Calculated properties

Formula; Space group; Case; Functional; Remark; Result
amorphous 10:1:1 indium-gallium-zinc oxide; -; In atom (bonded to 6 O at 2.09 to 2.37 Å), defect-free, quenched sample 1; r2SCAN with semicore states; "such values missed their lab check, which had only other elements; a learned potential made the glass"; nuclear quadrupole interaction constant C_Q(¹¹⁵In) -232 MHz
c-boron nitride; -; Zr(B), charge +1; HSE06; from a small supercell, whose images affect the defect strongly; "d(Zr–N) for the 4 closest N atoms 1.90 Å; longitudinal force constant ΦL(Zr–N) for the 4 N atoms nearest to Zr 30.1 eV/Å²"
single Ir atom on suspended h-BN monolayer with a tetravacancy centred on one N whose 6 edge atoms are substituted by O; -; where it lands, in a periodic sheet of 68 atoms; HSE06+rVV10 on r2SCAN+rVV10 geometries; -; "highest occupied level relative to vacuum on the atom side -4.89 eV; energy of the lowest unoccupied state referenced to the atom-side vacuum level -2.54 eV"
Si(111) with one H on each top Si atom; -; etch step (*Si)GeH3 → *SiH + GeH2(g) (GeH2 leaving), 1.15 nm² cell; RPBE//r2SCAN+rVV10; r2SCAN+rVV10 missed its lab check on desorption; reaction energy to the separated products 1.63 eV
splitting of chemisorbed CH₂CHCHCH into adsorbed CHCHCHCH and a hydrogen adatom on Si-terminated MoSi₂(112) with the tetragonal structure; -; -; r2SCAN+rVV10//rev-vdW-DF2; not checked against measurements; reaction energy relative to isolated adsorbed species, without coadsorbate interactions 0.29 eV
wurtzite gallium nitride; P6₃mc; Ge(N), charge 0, spin 1/2, about C1 symmetry, nucleus: Ga with 4 N at 1.92 to 1.95 Å, 5.01 Å from the atom with the most spin; DD-PBE0 on HSE06 geometries; -; "⁶⁹Ga quadrupole coupling constant -7.42 MHz; ∫(ρ↑ − ρ↓) dV over the atom's Voronoi cell 0.006 electrons"
amorphous In-Ga-Zn oxide (In:Ga:Zn = 3:2:1); -; "In atom (bonded to 4 O; to 5 O without the defect; 2.98 Å from the defect) at an O vacancy (charge 0; the missing O was bonded to 2 In, 1 Ga and 1 Zn; nearest metals Zn at 1.7 Å, Ga at 1.7 Å, In at 2.6 Å, In at 3.0 Å and In at 3.7 Å)"; r2SCAN; "such values missed their lab check, which had only other elements; a learned potential made the glass"; "nuclear quadrupole interaction constant C_Q(¹¹⁵In) -222 MHz; η (EFG) 0.73"
gas-phase ligand exchange WH2Cp2 + SiH2Cl2 → WHCp2Cl + SiH3Cl; -; -; transition-state theory with Eckart tunneling on ωB97M-V//ωB97X-D3(BJ); not checked against measurements; "log10 rate constant (cm3 molecule-1 s-1, 100 °C, high-P limit) -34.6; log10 rate constant (cm3 molecule-1 s-1, 200 °C, high-P limit) -30.3; log10 rate constant (cm3 molecule-1 s-1, 300 °C, high-P limit) -27.5; log10 rate constant (cm3 molecule-1 s-1, 400 °C, high-P limit) -25.5"
cation-deficient wurtzite AlN with 6.25% of cation sites vacant to compensate Hf on 18.8% of cation sites; -; stress-free, one quasi-random Al36Hf9N48 cell; r2SCAN+rVV10; -; "mean Z*⊥(Al), perpendicular to c 2.62 e; average Born effective charge of Al, ∥ c 2.78 e; mean Z*⊥(Hf), perpendicular to c 3.63 e; average Born effective charge of Hf, ∥ c 4.25 e; mean Z*⊥(N), perpendicular to c -2.65 e; average Born effective charge of N, ∥ c -2.88 e"
zirconium dibromide (ZrBr₂); R3̄; -; optB88-vdW//rev-vdW-DF2; "not checked against measurements; has imaginary modes; open d shells are described poorly without a U"; formation enthalpy (from solid Zr and Br₂ gas) -1.55 eV/atom
gaseous AlCl(OH)2; -; name: chlorodihydroxoaluminium; binary-encounter-Bethe (BEB) theory on Hartree-Fock orbitals with an ωB97M-V threshold; not checked against measurements; "electron collisional ionisation rate coefficient in a Maxwellian plasma with kT_e = 2 eV 8.7e-17 m³/s; electron collisional ionisation rate coefficient in a Maxwellian plasma with kT_e = 3 eV 1e-15 m³/s; electron collisional ionisation rate coefficient in a Maxwellian plasma with kT_e = 5 eV 8.5e-15 m³/s; electron collisional ionisation rate coefficient in a Maxwellian plasma with kT_e = 10 eV 5.2e-14 m³/s"
amorphous Ta2O5; -; reaction Ta-O + H2O → Ta-OH + H-O of one molecule with one Ta-O bond, at one 1.85 Å bond picked for a low transition state, with the attacked Ta bonded to 5 O, and the leaving O to 2 Ta at an angle of 134° to the bond; transition-state theory on r2SCAN+rVV10; "not checked against measurements; a learned potential made the glass; other bonds change too; the attacked bond doesn't fully break; a higher saddle may lie on the way; no tunnelling or back reaction"; "log10(A/s⁻¹) at 25 °C (ZPE term included in A) 14.5; log10(A/s⁻¹) at 400 °C (ZPE term included in A) 13.7; log10(A/s⁻¹) at 900 °C (ZPE term included in A) 13.4"